Computed values

Task: estimate the PBE+D3 result for GaSe (space group P-6m2).
Answer: m_e* 0.10 mₑ
When GaSe (phase not stated) is measured, the electron mass is 0.17 m_e (in the basal plane, direct-gap conduction band minimum).